DFT results

| Compound | Case | Functional | Remark | B 1s binding energy shift with respect to the pristine bulk [eV] |
|---|---|---|---|---|
| h-BN | nitrogen–boron divacancy, at the measured lattice, charge 0, atom: B with 2 N at 1.44 to 1.49 Å and 1 B at 1.94 Å, 1.3 Å from the defect | PBEsol ΔSCF on r2SCAN geometries | such values missed their lab check, which had only other elements | -0.20 |